Calculated properties

| Crystal | Space group | Case | Theory | Result |
|---|---|---|---|---|
| UPtSn | P6̄2m | - | r2SCAN | magnetization M 0.0 μ_B/atom |
| Fe₇Ni₃ | C2/m | (112̄) face | r2SCAN | work function 4.8 eV |
| Zr₅TiN₆ | Cmcm | - | r2SCAN | formation energy -1.9 eV/atom |
| AlB2-type BaGa₂ | - | - | r2SCAN | cell volume per atom 29 Å^3/atom |
| Co8RhGe8Te7 | P1 | - | r2SCAN | calculated density 8.12 g/cm^3; energy above the lowest-energy combination of other phases 169 meV atom⁻¹; cohesive energy Ec 3.77 eV/atom |
| BaAg₂ | Imma | - | LDA | incompressibility 50 GPa |
| MgHg₂Te₃ | Cc | interstitial hydrogen atom (Hᵢ) | r2SCAN+rVV10 | E_bind (single H interstitial) -1.66 eV; relaxation volume of one H interstitial 21.6 Å3; change in total magnetic moment of the cell on adding one H atom 0.00 μB |
| BiO2 | C2/c | - | r2SCAN+rVV10 | shear modulus G 52 GPa; elastic modulus 132 GPa |
| YNi₂Si₂ | I4/mmm | (105) face, spin polarization neglected | r2SCAN | work function 3.9 eV |
| Sc3Ni2 | P-1 | (321) surface, no spin | r2SCAN | surface energy per unit area 1.4 J m-2 |
| Ho6TlGa2 | Immm | (011) surface | r2SCAN | surface energy per unit area 1.2 J m-2 |
| Bi₂In₄Te₉ | P2₁/m | - | HSE06+D3 | formation energy -0.3 eV/atom |
| RbK2SmV2O8 | P-3m1 | - | r2SCAN | calculated density 3.76 g/cm^3; energy above the lowest-energy combination of other phases 9 meV atom⁻¹ |
| CdSbBr | P2₁/m | - | rev-vdW-DF2 | cell volume per atom 31 Å^3/atom |
| PtBiSb | P213 | - | r2SCAN+rVV10 | shear modulus G 49 GPa; elastic modulus 128 GPa |
| Ba₃O₂Br | P3̄m1 | (112̄2) face | r2SCAN | work function 2.3 eV |